DFT results

r²SCAN gives TiRhAu₂ (P4/nmm) an interband ε2 (3 eV) of 23 and an interband ε2 (5 eV) of 6.5.